Task: estimate the r2SCAN+rVV10 result for TiLiTe2 (P-3m1).
Answer: atomic volume 23.4 Å³/atom